Task: estimate the r²SCAN+rVV10 result for TaHS [P-3m1].
Answer: small-sphere absorption in water over the 400–700 nm range 8.2 μm²/μm³ and small-sphere absorption in water over the 700–1350 nm range 3.1 μm²/μm³

Q: What does GW (G₀W₀@r²SCAN) give for hexagonal YGaO3 [P63cm]?
A: The computed band gap is 5.36 eV.

Task: estimate the r²SCAN result for tetragonal H₇Li₃Ni₂ [No. 139].
Answer: average partial charge on lithium by Bader partitioning 0.89 e, average partial charge on nickel by Bader partitioning 0.26 e and average partial charge on hydrogen by Bader partitioning -0.46 e

Task: estimate the r²SCAN result for orthorhombic MgPt₂Sc [No. 65].
Answer: g(EF) 0.42 per eV per atom

Q: What does r²SCAN give for orthorhombic Ag₂BiF₆ [No. 31]?
A: The Ag-4d N(EF) per eV per Ag atom is 0.69, the Bi-6s N(EF) per eV per Bi atom is 0.043, the Bi-6p N(EF) per eV per Bi atom is 0.018 and the F-2p N(EF) per eV per F atom is 0.11.

Q: What does r²SCAN give for trigonal CaO₆TiW [No. 163]?
A: The electron mass m* in the basal (ab) plane is 9.5 m₀ and the electron m* (∥ c) is 36 m₀.

Q: What does r²SCAN give for cubic AlBaPd [No. 198] (remark: metallic, and in good metals electrons carry most of the heat)?
A: The Pugh's ductility index (B/G) is 4.42, the speed of longitudinal sound waves is 3.40 km s⁻¹, the vt is 1.42 km s⁻¹, the average sound velocity is 1.60 km s⁻¹, the Debye temperature θD is 158 K and the minimum phonon thermal conductivity is 0.38 W m-1 K-1.

Task: estimate the r²SCAN result for trigonal CoLa₆S₁₄Sn₂ [No. 143].
Answer: m(Co) 2.51 Bohr magnetons

Q: What does r²SCAN+U give for orthorhombic NiO₄PdSr [No. 74]?
A: The effective density of states at the valence band edge at room temperature is 3.2e+19 cm^-3, the separation of the two highest valence bands in the VBM spin channel is 0.31 eV and the magnitude of the VBM offset between spin channels is 1.03 eV.

Task: estimate the r²SCAN result for triclinic GaNa₆P₃ [No. 2].
Answer: occupation n_4s per Ga atom 1.1, band center ε_4s − E_VBM of occupied Ga states -6.69 eV, occupation n_4p per Ga atom 2.0, occupation n_3p per P atom 4.5 and band center ε_3p − E_VBM of occupied P states -1.14 eV

Task: estimate the HSE06 result for monoclinic Hf₂Te₄Ti [No. 12].
Answer: computed band gap 0.00 eV

Q: What does r²SCAN+U give for NiCr3P6Te2O24 [P1]?
A: The C24 is -2.3 GPa, the C25 is -2.7 GPa, the C26 is 0.9 GPa, the C34 is -4.1 GPa, the C35 is 0.6 GPa and the C36 is -3.4 GPa.